Calculated properties

crystal & system & theory & remark & ΔE_seg, most stable site, referenced to the like site in bulk RuAl (negative for binding) [eV] \\
\hline
Mo-substituted Σ5 (310)[001] STGB (Al site) of CsCl-type RuAl & 1.18 solute atoms per nm² & DFT (PBEsol) & not checked against measurements; the solute's site lies off the boundary plane & 0.36 \\